## RuO2 (space group P42/mnm, no. 136), (100) surface plane, film 11.2 angstroms in thickness
AM05 results
remark: doubtful: it includes the strain energy of another functional's geometry
γ_surf: 1.59 J/m^2